{"compound": "amorphous phase of InGaZnO4 (270 K/ps quench)", "system": "O atom (bonded to 3 In and 1 Zn at 2.05 to 2.34 Å), defect-free, melt-quenched sample 7", "method": "r2SCAN meta-GGA", "remark": "such values missed their lab check; a learned potential made the glass", "¹⁷O QCC (C_Q) [MHz]": 2.11, "EFG asymmetry parameter η": 0.84}